DFT results

| Formula | Symmetry | System | Method | Remark | Result |
|---|---|---|---|---|---|
| CuMnSe2 | P3m1 | - | DFT-PBE | - | magnetic moment 1.1 Bohr magnetons per atom |
| AgIn2Bi | P4/mmm | - | DFT-PBE | - | volume 26 Å³/atom |
| GaAl | R-3m | -2% biaxial strain in the (0001) plane | DFT-PBEsol | doubtful: the k-mesh, or the interpolation on it, may be too coarse | volume 17 Å³/atom |
| MgAg2In | Fm-3m | on the lattice of MgAg2Cd | DFT-PBE | - | electronic density of states near the Fermi level (within about 0.2 eV) 0.205 states/eV per atom; Fermi-surface average of v_F 14.13 10⁵ m/s |